{"compound": "a-GaZnO (Ga:Zn = 2:1)", "system": "O atom (of those within 4 Å) whose 1s level changes most at an O vacancy (charge +2)", "method": "r2SCAN with half a core hole", "remark": "such values missed their lab check; a learned potential made the glass; some sites include a lasting rearrangement of the glass", "dispersion (1 s.d.) of oxygen K-edge X-ray absorption centroids across 34 sites [eV]": 0.26, "O K-edge XAS centroid (528–548 eV, 1 eV broadening, calibrated to the measured ZnO peak), averaged over the 14 sites bonded to 2 Ga and 1 Zn [eV]": 539.09, "O K-edge XAS centroid (528–548 eV, 1 eV broadening, calibrated to the measured ZnO peak), averaged over the 3 sites bonded to 2 Ga and 2 Zn [eV]": 539.08, "O K-edge NEXAFS centroid position (528 to 548 eV, broadened by 1 eV, energy axis calibrated on the experimental ZnO peak, mean of the 9 absorbing sites with a first coordination shell of 3 Ga) [eV]": 539.17, "O K-edge XAS centroid (528–548 eV, 1 eV broadening, calibrated to the measured ZnO peak), averaged over the 3 sites bonded to 3 Ga and 1 Zn [eV]": 539.25, "O K-edge XAS centroid (528–548 eV, 1 eV broadening, calibrated to the measured ZnO peak), averaged over the 3 sites bonded to 1 Ga and 3 Zn [eV]": 538.80}